At the r²SCAN+rVV10 level, KMn4AsTe3 [I4mm] shows a mass density of 4.93 g/cm³, a decomposition energy ΔEd (compound minus competing phases) of 52 meV per atom and an atomisation energy per atom of 3.45 eV/atom.
According to r²SCAN+rVV10, CuZn(OH)2F2 [No. 43] has a mass density of 4.77 g/cm³, a decomposition energy ΔEd (compound minus competing phases) of 16 meV per atom and an atomisation energy per atom of 3.82 eV/atom.